Calculated properties

CaPt₃Al₆ (P2₁/m)
functional: r2SCAN
intensity reflection coefficient at 450 nm: 42 %
intensity reflection coefficient at 550 nm: 49 %
intensity reflection coefficient at 633 nm: 55 %
intensity reflection coefficient at 650 nm: 55 %